Compound, Symmetry, System, Method, Remark, Result
monoclinic HfO2, P2_1/c, "Zr_{Hf}–Ta_{Hf} center, charge -1, spin 1, about C1 symmetry, nucleus: Hf with 7 O at 2.04 to 2.26 Å, 3.4 Å from the atom with the most spin", r²SCAN on HSE06 geometries, -, net spin on the atom (in its Voronoi cell) 0.021 electrons
4H-SiC, P63mc, "Nb on Si's site, 4H polytype, charge 0, spin 1/2, on the quasi-cubic site of Si, about C1 symmetry, nucleus: Nb with 4 C at 2.02 to 2.12 Å, part of the defect and with the most spin", DD-PBE0 on HSE06 geometries, not fully relaxed, net spin on the atom (in its Voronoi cell) 0.667 electrons
Si, -, "Na_{i}–Au_{Si} center, charge -1, spin 1/2, about C1 symmetry, nucleus: Si with 4 Si at 2.36 to 2.37 Å, 3.84 Å from the atom with the most spin", r²SCAN on HSE06 geometries, -, net spin on the atom (in its Voronoi cell) 0.033 electrons
zinc-blende SiGe, F-43m, "Sn on Ge's site next to interstitial H, an ordered alloy, charge 0, spin 1/2, about C3v symmetry, nucleus: H with 1 Si at 1.56 Å, part of the defect, 4.41 Å from the atom with the most spin", DD-PBE0 on HSE06 geometries, this charge is never the stable one; sensitive to the k-mesh, net spin on the atom (in its Voronoi cell) 0.041 electrons
monoclinic ZrO2, P2_1/c, "F_{i}–Nb_{Zr} center, charge -2, spin 1, about C1 symmetry, nucleus: F with 3 Zr at 2.20 to 2.40 Å and 5 O at 2.30 to 2.53 Å, part of the defect, 3.28 Å from the atom with the most spin", HSE06 hybrid DFT, -, net spin on the atom (in its Voronoi cell) 0.007 electrons; net p spin on the atom (in its PAW sphere) 0.001 electrons
HfZrO4, Pc, "C on O's site next to Y on Zr's site, polar orthorhombic phase, Hf and Zr in alternate (001) planes, charge +2, spin 1/2, on the O site with 2 Hf and 2 Zr at a mean 2.19 Å, about C1 symmetry, nucleus: Hf with 6 O at 2.02 to 2.30 Å and 1 C at 2.26 Å, 2.26 Å from the atom with the most spin", HSE06 hybrid DFT, -, net spin on the atom (in its Voronoi cell) 0.077 electrons; net s spin on the atom (in its PAW sphere) 0.001 electrons; net p spin on the atom (in its PAW sphere) 0.006 electrons; net d spin on the atom (in its PAW sphere) 0.066 electrons